First-principles data

We ran RPBE on rescaled PBEsol geometries on a freestanding [100]-oriented nanowire, 0.45 nm in diameter, of cobalt aluminide (CoAl) in Pm-3m, No. 221 (wire stoichiometry Al2Co2, 4 atoms in the 1D unit cell) (remark: this method missed its lab check on elements' work functions) and found that its workfunction ϕ is 3.85 eV.

When the Cu(110) surface carrying 1.4 adsorbed hydrogen atoms per nm², with no termination before adsorption (cell area 0.72 nm²) is calculated with RPBE//r2SCAN+rVV10 (remark: r2SCAN+rVV10 missed its lab check on level shifts), the electronic work function is 4.29 eV and the Δφ vs. the unmodified surface is -0.01 eV.

We ran r2SCAN+rVV10 on the Al(100) surface carrying 0.8 adsorbed chlorine atoms per nm², with no termination before adsorption (cell area 1.27 nm²) (remark: this method missed its lab check on level shifts) and found that its electronic work function is 4.46 eV and its Δφ vs. the unmodified surface is 0.04 eV.

We ran RPBE//r2SCAN+rVV10 on initially bare NiAl(110), after adsorbing 8.7 N per nm² (0.92 nm² cell) (remark: a rebuilt layer, which a real surface needn't reach; r2SCAN+rVV10 missed its lab check on level shifts; r2SCAN+rVV10's magnetism here may be an artefact; this coverage is unstable against its neighbours, or a lower structure was missed) and found that its electronic work function is 3.69 eV and its Δφ vs. the unmodified surface is -0.93 eV.

When an unsupported (110) film with a thickness of 1.09 nm, made of iridium (Ir) in Fm-3m, No. 225 (thickness: 8 atomic layers, adsorbate: O (ordered, top side only), coverage: 9.5 atoms/nm²) is calculated with DFT (r2SCAN) (remark: this method missed its lab check on elements' work functions), the WF (avg. of top and bottom faces) is 6.08 eV.

When B/Mo(111) adlayer system with atomic B (A = 1.2 nm²) is calculated with rev-vdW-DF2, the WF at 11.6 per nm² is 5.13 eV, the q_Bader per adsorbate (average, 11.6 nm⁻²) is -0.50 e, the WF at 17.5 per nm² is 5.17 eV, the q_Bader per adsorbate (average, 17.5 nm⁻²) is -0.41 e, the WF at 23.3 per nm² is 4.88 eV and the q_Bader per adsorbate (average, 23.3 nm⁻²) is -0.36 e.

When F/Ni(111) adlayer system with atomic F (A = 0.85 nm²) is calculated with rev-vdW-DF2, the WF at 1.2 per nm² is 5.47 eV, the q_Bader per adsorbate (average, 1.2 nm⁻²) is -0.66 e, the WF at 4.7 per nm² is 5.92 eV, the q_Bader per adsorbate (average, 4.7 nm⁻²) is -0.65 e, the WF at 7.1 per nm² is 6.40 eV and the q_Bader per adsorbate (average, 7.1 nm⁻²) is -0.63 e.

We ran rev-vdW-DF2 on Ru(10-11) slab with a CN adsorbate layer (A = 0.93 nm²) (remark: a forced packing, past saturation) and found that its WF at 11.9 per nm² is 8.25 eV, its q_Bader per adsorbate (average, 11.9 nm⁻²) is -0.48 e, its WF at 15.1 per nm² is 9.09 eV and its q_Bader per adsorbate (average, 15.1 nm⁻²) is -0.41 e.

When an adlayer of CHC on Rh(211) (1.07 nm² cell) is calculated with rev-vdW-DF2, the WF at 7.5 per nm² is 4.09 eV and the q_Bader per adsorbate (average, 7.5 nm⁻²) is -0.47 e.

When an unsupported (110) film with a thickness of 0.49 nm, made of cobalt (Co) in Fm-3m, No. 225 (4 ML thick) is calculated with RPBE on rescaled PBEsol geometries (remark: this method missed its lab check on elements' work functions), the workfunction ϕ is 4.18 eV.

When initially bare Pt(110), after adsorbing 13.8 Cl per nm² (0.87 nm² cell) is calculated with rev-vdW-DF2//r2SCAN+rVV10 (remark: a rebuilt layer, which a real surface needn't reach; its electronic state is in doubt; r2SCAN+rVV10 missed its lab check on level shifts; r2SCAN+rVV10's magnetism here may be an artefact), the electronic work function is 7.29 eV and the Δφ vs. the unmodified surface is 1.72 eV.

When a free-standing 0.22 nm thick (110) film of W in Im-3m (1 atomic layer) is calculated with DFT (r2SCAN) (remark: this method missed its lab check on elements' work functions), the workfunction ϕ is 5.37 eV.

We ran rev-vdW-DF2 on an adlayer of iPr-dad on Co/Si-terminated CoSi2(110) (1.62 nm² cell, iPr-dad: 1,4-diisopropyl-1,4-diazabutadiene) and found that its WF at 2.5 per nm² is 2.75 eV and its q_Bader per adsorbate (average, 2.5 nm⁻²) is -2.16 e.

We ran rev-vdW-DF2 on an adlayer of acac on Ni/Si-terminated NiSi(010) (axes b < a < c) (1.73 nm² cell, acac: acetylacetonate) (remark: a forced packing, past saturation) and found that its WF at 4.0 per nm² is 3.80 eV, its q_Bader per adsorbate (average, 4.0 nm⁻²) is -1.26 e, its WF at 4.6 per nm² is 3.47 eV and its q_Bader per adsorbate (average, 4.6 nm⁻²) is -1.18 e.

When F/c-TaN(100) (cubic phase) with 15.6 F atoms nm⁻² adsorbed on the originally clean surface (cell area 0.77 nm²) is calculated with rev-vdW-DF2//r2SCAN+rVV10 (remark: a rebuilt layer, which a real surface needn't reach; r2SCAN+rVV10's magnetism here may be an artefact; the slab may be too thin; the starting surface has a lower form), the electronic work function is 5.46 eV and the Δφ vs. the unmodified surface is 1.95 eV.

We ran rev-vdW-DF2 on an adlayer of SiH on the Si termination of C54-structured TiSi2(111) (A = 1.36 nm²) (remark: lies above a mixture of thinner and denser layers in rev-vdW-DF2) and found that its WF at 4.4 per nm² is 4.52 eV and its q_Bader per adsorbate (average, 4.4 nm⁻²) is -0.19 e.